{"formula": "ordered WS₁.₅Se₀.₅", "case": "sheet, uniaxial strain of +1.5% parallel to the shortest primitive vector, no Poisson relaxation", "xc": "PW91", "remark": "doubtful", "electron affinity (EA) [eV]": 3.67}
{"formula": "AlCl3", "case": "sheet, +3% biaxial strain in its plane", "xc": "PW91", "electron affinity (EA) [eV]": 2.89}
{"formula": "ZrSSe", "case": "sheet", "xc": "HSE06@PBE", "remark": "doubtful", "electron affinity (EA) [eV]": 4.71}
{"formula": "GeTe", "case": "sheet", "xc": "DFT (PBEsol)", "electron affinity (EA) [eV]": 3.46}
{"formula": "YInSe2Cl2", "case": "sheet, on the lattice of YInTe2Cl2", "xc": "RPBE", "remark": "doubtful", "electron affinity (EA) [eV]": 4.16}
{"formula": "HfS₂", "case": "sheet", "xc": "DFT (PBEsol)", "electron affinity (EA) [eV]": 5.19}
{"formula": "CuTe₂I", "case": "sheet", "xc": "PBE+D3(BJ)", "electron affinity (EA) [eV]": 4.11}
{"formula": "ordered W₀.₅Mo₀.₅O₃", "case": "sheet, +2% equibiaxial in-plane strain", "xc": "r2SCAN meta-GGA", "remark": "doubtful", "electron affinity (EA) [eV]": 8.78}
{"formula": "In₂S₃", "case": "sheet", "xc": "PBE+D4", "electron affinity (EA) [eV]": 4.34}
{"formula": "GeSb₂Se₂Te₂", "case": "sheet", "xc": "DFT (PBE)", "remark": "doubtful", "electron affinity (EA) [eV]": 5.36}
{"formula": "ZrSe₂", "case": "sheet", "xc": "HSE06 hybrid DFT", "electron affinity (EA) [eV]": 5.02}
{"formula": "HfO₂", "case": "sheet", "xc": "revPBE", "electron affinity (EA) [eV]": 2.98}